With r2SCAN+U+rVV10 shifted to the HSE06 gap, we obtain for GdCrI6 in C2 a refractive index at 589 nm (nearly perpendicular to the ab plane) of 2.73, a refractive index at 589 nm (at 5° from a) of 2.84 and a refractive index at 589 nm (along b) of 2.92.
Calculations on CsMnFeCl6 in P312 with r2SCAN+U+rVV10 yield a Curie temperature of 8.9 K, a mean field temperature of 30 K, a Curie Weiss temperature of -41 K and a magnon bandwidth of 3.4 meV.
Calculations on BaSrSi2 in Pmc21 with DFT (r2SCAN) yield an absorption of a small sphere in water (400 to 700 nm) of 12 μm²/μm³ and an absorption of a small sphere in water (700 to 1350 nm) of 5.0 μm²/μm³.
With r2SCAN+rVV10, we obtain for C8H3Cl2FN2 in P21/c a nearest neighbours (C–H) of 1.08 Å, a nearest neighbours (C–N) of 1.30 Å, a nearest neighbours (C–F) of 1.34 Å, a nearest neighbours (C–C) of 1.37 Å and a nearest neighbours (C–Cl) of 1.72 Å.
With DFT (r2SCAN), we obtain for Ba5GaRh2O11 in Pnma an energy above hull of 0.0 meV/atom, a cohesive energy of 5.14 eV/atom and a density of 6.21 g/cm³.
Calculations on YbIn3 in Pm-3m with DFT (r2SCAN) yield a mean Bader charge (Yb) of 1.26 e and a mean Bader charge (In) of -0.42 e.
Calculations on PbMo3(BO3)4 in C2 with hybrid DFT (HSE06) yield a theoretical band gap of 1.1 eV.
With r2SCAN+rVV10, we obtain for (H3O)(H2)Cl·2H2O in Cc a mean electron mass of 1.10 m_e.
Calculations on MoMnCo2 in P4/mmm with DFT (r2SCAN) yield a log moment slope with log volume of 0.44 and a hydrostatic bulk modulus of 200 GPa.
With DFT (r2SCAN), we obtain for Zr2Pd3Pt4 in C2/m an elastic constant (C46) of 1.0 GPa.
Calculations on Ca3In2Si4 in C2/m with DFT (r2SCAN) yield a bulk modulus of 52 GPa.
With r2SCAN+rVV10, we obtain for Y6Bi3As2Te in C2/m a states at the Fermi level per eV per atom of its element (Y 4d) of 0.32, a states at the Fermi level per eV per atom of its element (Bi 6s) of 0.001, a states at the Fermi level per eV per atom of its element (Bi 6p) of 0.075, a states at the Fermi level per eV per atom of its element (As 4s) of 0.002, a states at the Fermi level per eV per atom of its element (As 4p) of 0.044 and a states at the Fermi level per eV per atom of its element (Te 5s) of 0.002.
Calculations on RbAg3Se2 in C2/m with r2SCAN shifted to the HSE06 gap yield a refractive index at 589 nm (nearly perpendicular to the bc plane) of 2.72, a refractive index at 589 nm (along b) of 2.83 and a refractive index at 589 nm (at 7° from c) of 2.99.
Calculations on YbAg2 in Imma with DFT (r2SCAN) yield a states at Fermi level with spin-orbit coupling of 1.26 per eV per atom.
Calculations on Cs3Y3PuO8 in R-3m with r2SCAN shifted to the HSE06 gap yield a refractive index at 589 nm (across c) of 1.87 and a refractive index at 589 nm (along c) of 1.78.
With DFT (r2SCAN), we obtain for ScPd2Ga in Fm-3m a states at the Fermi level of 0.47 per eV per atom.